Calculated properties

Task: estimate the r2SCAN result for Zn2Ni3Si (P-3m1, no. 164).
Answer: decomposition energy (negative if stable) 24 meV per atom

Task: estimate the PBE result for ThSr2P2 (R-3m, no. 166).
Answer: net magnetization 0.00 Bohr magnetons per atom

Task: estimate the r²SCAN+rVV10 result for KRbBr (P-3m1, no. 164).
Answer: formation enthalpy -1.29 eV atom⁻¹

Q: What does HSE06 give for ZnLiSbO4 (Imma, no. 74)?
A: The calculated smallest direct gap is 3.43 eV.

Q: What does r²SCAN+rVV10 give for MnCoPN3 (Cc, no. 9)?
A: The transport spin polarization for the optimal current direction is 0.0 %, the maximum altermagnetic spin splitting is 0.00 eV, the mean altermagnetic band splitting is 0.000 eV and the altermagnetic (AM) stabilisation energy ΔE = min(E_non-AM) − min(EAM) is -50.5 meV per magnetic atom.

Task: estimate the r²SCAN+rVV10 result for ordered Cs0.2K0.8Cl (C2/m, no. 12).
Answer: formation enthalpy -2.23 eV atom⁻¹

Q: What does PBE give for Ta2EuO6 (P4/mmm, no. 123)?
A: The net magnetization is 0.00 Bohr magnetons per atom.

Q: What does r²SCAN+U give for quadruple perovskite TmCu3Fe4O12 (Im-3)?
A: The D_calc is 6.49 g/cm^3 and the decomposition energy (negative if stable) is 39 meV per atom.